At the r2SCAN level, Mg2Ir3PdSn4 (P-4m2) shows a minimum Ir–Sn interatomic distance of 2.58 Å, a minimum Pd–Sn interatomic distance of 2.63 Å and a minimum Mg–Ir interatomic distance of 3.12 Å.

At the r2SCAN level, Pu3NaCs4O12 (Im-3m) shows a minimum Pu–O interatomic distance of 1.84 Å, a minimum Na–O interatomic distance of 2.57 Å and a minimum Cs–O interatomic distance of 3.12 Å.

According to r2SCAN, Sm (Fm-3m) has a d_NN(Sm–Sm) of 3.63 Å.

According to r2SCAN, AuPt5 (C2/m) has a d_NN(Pt–Pt) of 2.77 Å and a d_NN(Au–Au) of 2.79 Å.

According to r2SCAN, PtTl2Te3O12 (R-3m) has a minimum Te–O interatomic distance of 1.89 Å, a minimum Pt–O interatomic distance of 2.00 Å and a minimum Tl–O interatomic distance of 2.91 Å.

According to r²SCAN+rVV10, CaTlNaCl6 (P-31c) has a minimum Tl–Cl interatomic distance of 2.61 Å, a minimum Ca–Cl interatomic distance of 2.72 Å and a minimum Na–Cl interatomic distance of 2.81 Å.

At the r2SCAN level, InZrMg (P6_3/mmc) shows a minimum Mg–In interatomic distance of 2.78 Å and a minimum Mg–Zr interatomic distance of 3.21 Å.

At the r²SCAN+rVV10 level, Tl2LiK3I6 (C2/m) shows a minimum Li–I interatomic distance of 3.16 Å, a minimum K–I interatomic distance of 3.42 Å and a minimum Tl–I interatomic distance of 3.44 Å.

At the r2SCAN level, Ni2MgCeAs2 (P-3m1) shows a minimum Ni–As interatomic distance of 2.40 Å, a minimum Mg–Ni interatomic distance of 2.66 Å and a minimum Ce–As interatomic distance of 3.04 Å.

At the r2SCAN level, CrNbZr (Imma) shows a d_NN(Cr–Cr) of 2.68 Å, a minimum Nb–Cr interatomic distance of 2.69 Å and a minimum Zr–Cr interatomic distance of 3.12 Å.

At the r²SCAN+rVV10 level, PdAg2K3Br9 (P-3m1) shows a minimum Pd–Br interatomic distance of 2.54 Å, a minimum Ag–Br interatomic distance of 2.66 Å and a minimum K–Br interatomic distance of 3.58 Å.

At the r2SCAN level, GaCuNiLa (R3m) shows a minimum Ni–Ga interatomic distance of 2.44 Å, a minimum Cu–Ga interatomic distance of 2.51 Å and a minimum La–Ni interatomic distance of 2.81 Å.

At the r²SCAN+U level, PtMnCoO6 (P-31c) shows a minimum Co–O interatomic distance of 1.88 Å, a minimum Mn–O interatomic distance of 1.93 Å and a minimum Pt–O interatomic distance of 1.97 Å.

According to r2SCAN, YNi10Si2 (P4/nmm) has a minimum Ni–Si interatomic distance of 2.29 Å, a d_NN(Ni–Ni) of 2.36 Å and a minimum Y–Ni interatomic distance of 2.87 Å.

At the r²SCAN+rVV10 level, BeTl2Br4 (P2_1/m) shows a minimum Be–Br interatomic distance of 2.18 Å and a minimum Tl–Br interatomic distance of 3.25 Å.

At the r²SCAN+rVV10 level, InBiSr2Te5 (Cmc2_1) shows a minimum In–Te interatomic distance of 2.74 Å, a minimum Bi–Te interatomic distance of 2.96 Å and a minimum Sr–Te interatomic distance of 3.38 Å.